{"compound": "ZnTe", "space_group": "F-43m", "system": "interstitial F", "method": "DD-RSH-CAM", "d_min(F–Zn), q = +1 [Å]": 1.98, "d_min(F–Zn), q = -1 [Å]": 2.20}